Simulation summary

With r2SCAN, we obtain for GaRhY4 (space group C2/c, monoclinic) a stiffness matrix element C44 of 28.1 GPa, a stiffness matrix element C55 of 22.3 GPa, a stiffness matrix element C66 of 7.0 GPa, a stiffness matrix element C15 of 10.9 GPa, a stiffness matrix element C25 of 4.6 GPa and a stiffness matrix element C35 of -5.8 GPa. Calculations on La6P2Se3Sn (space group C2/m, monoclinic) with r2SCAN+rVV10 yield a volume-normalized absorption cross section of a small nanosphere in water (400–700 nm) of 13 μm²/μm³ and a volume-normalized absorption cross section of a small nanosphere in water (700–1350 nm) of 13 μm²/μm³. With r2SCAN+rVV10, we obtain for ordered Cs0.5Rb0.5S (space group Pnma, orthorhombic) a volume per atom of 36 Å3/atom. Calculations on LaCmO2Br2 (space group P4mm) with HSE06 yield a calculated bandgap of 5.3 eV.